Computed values

* Si–Si bond cleavage in the silicon cluster model Si(SiH3)F2-SiH3 by HF with HCl in aqueous solution, reactants plus 3 explicit H2O, preformed etchant complex conc. 1 M, associative mechanism: B3LYP-D4/C-PCM (remark: this method missed its lab check) free energy rise between the two structures that determine the ωB97M-V barrier (25 °C) 129.0 kJ/mol
* aqueous cleavage of the Si-Si bond of SiH2(OH)-SiH2CH3 (a cluster model of carbon-doped silicon) by HF2⁻, microsolvated by 3 extra waters, 1 mol/L etchant, associative route: B3LYP-D4/C-PCM (remark: this method missed its lab check) free energy rise between the two structures that determine the ωB97M-V barrier (25 °C) 112.1 kJ/mol
* the aqueous cleavage of the Si-Si bond of Si(SiH3)(PH2)(OH)-SiH3 (a cluster model of silicon with phosphorus) by water, 3 further explicit waters, in pure water, associative path: B3LYP-D4/C-PCM (remark: this method missed its lab check) free energy rise between the two structures that determine the ωB97M-V barrier (25 °C) 117.5 kJ/mol
* the aqueous cleavage of the Si-O bond of Si(CH3)(OH)2-OSiH3 (a cluster model of a low-k organosilicate) by H3PO4 with H3O⁺, 3 further explicit waters, etchant at 1 mol/L, its parts already together, associative path: B3LYP-D4/C-PCM (remark: this method missed its lab check) free energy rise between the two structures that determine the ωB97M-V barrier (25 °C) 73.0 kJ/mol
* the aqueous cleavage of the Si-O bond of Si(OSiH3)F2-OSiH3 (a cluster model of SiO2) by water (helped by NH4⁺), 3 further explicit waters, etchant at 1 mol/L, associative path: B3LYP-D4/C-PCM (remark: this method missed its lab check) free energy rise between the two structures that determine the ωB97M-V barrier (25 °C) 58.8 kJ/mol
* breaking of the silicon-silicon bond in Si(OH)3-SiH3 (a molecular model of silicon) by HCl under aqueous conditions, 3 extra explicit H2O, [preassociated etchant] = 1 M, direct route, no adduct: B3LYP-D4/C-PCM (remark: this method missed its lab check) free energy rise between the two structures that determine the ωB97M-V barrier (25 °C) 139.0 kJ/mol
* aqueous cleavage of the Ge-S bond of Ge(OH)3-SGeH3 (a cluster model of sulfur-passivated germanium) by water, neat H₂O, associative path, 3 added explicit H₂O: B3LYP-D4/C-PCM (remark: this method missed its lab check) free energy rise between the two structures that determine the ωB97M-V barrier (25 °C) 95.7 kJ/mol
* reaction of HF with In(OH)2(H2O)–PH2 (model compound for InP) that cleaves the In–P linkage in aqueous solution, microsolvated by 3 extra waters, 1 mol/L etchant, metal binds the entering ligand first: B3LYP-D4/C-PCM (remark: this method missed its lab check; the metal has fewer neighbors than in many solids, so may react far more easily than its film; the metal may hold too few waters; ωB97M-V's barriers on metals are below measured ones) free energy rise between the two structures that determine the ωB97M-V barrier (25 °C) 84.3 kJ/mol
* the aqueous cleavage of the Ta-O bond of TaO(OH)2-OTaO(OH)2 (a cluster model of Ta2O5) by two HF, 3 further explicit waters, etchant at 1 mol/L, its parts already together, a path on which the metal first binds the new group: B3LYP-D4/C-PCM (remark: this method missed its lab check; the metal has fewer neighbors than in many solids, so may react far more easily than its film; the metal may hold too few waters; ωB97M-V's barriers on metals are below measured ones; forms with a further bridge, which can be much lower, were left out) free energy rise between the two structures that determine the ωB97M-V barrier (25 °C) 75.0 kJ/mol
* Ge-Si oxidation reaction of GeH(SiH3)(OH)-SiH3 (a molecular model of SiGe) with aqueous peroxyacetic acid, 3 additional explicit water molecules, 1 M etchant, stepwise oxidation: B3LYP-D4/C-PCM (remark: this method missed its lab check; ωB97M-V's barriers for Ge and SiGe are far above those from measured etch rates) free energy rise between the two structures that determine the ωB97M-V barrier (25 °C) 66.4 kJ/mol
* HF2⁻-induced splitting of SiH2F-GeH3 (SiGe model cluster) at its Si–Ge bond under aqueous conditions, microsolvated by 3 extra waters, 1 mol/L etchant, associative route: B3LYP-D4/C-PCM (remark: this method missed its lab check; ωB97M-V's barriers for Ge and SiGe are far above those from measured etch rates) free energy rise between the two structures that determine the ωB97M-V barrier (25 °C) 71.7 kJ/mol
* reaction of HF with SiH(GeH3)(OH)–GeH3 (model compound for SiGe) that cleaves the Si–Ge linkage in aqueous solution, microsolvated by 3 extra waters, 1 mol/L etchant, associative route: B3LYP-D4/C-PCM (remark: this method missed its lab check; ωB97M-V's barriers for Ge and SiGe are far above those from measured etch rates) free energy rise between the two structures that determine the ωB97M-V barrier (25 °C) 81.2 kJ/mol